First-principles data

Formula & Symmetry & System & Theory & Remark & Result \\
\hline
Hg2SSe & P3m1 & Sb substituting for Hg (next to 1 S and 3 Se), 1 in 16 & PBEsol & - & substitution energy 1.1 eV \\
Pb2Pd(100) slab & #140 & thickness t = 10.5 Å & LDA & - & work function 4.2 eV \\
ordered In0.5Ga0.5Sb & #8 & neutral antimony-on-indium antisite defect, relative to the pure elements, supercell of 36 atoms & r2SCAN & doubtful: it includes the strain energy of another functional's geometry & formation energy 0.5 eV \\
A15 AuTi3 & - & substitutional copper on the gold site, substitution level 1/8 & optB86b-vdW & doubtful: it includes the strain energy of another functional's geometry & substitution energy 1.4 eV \\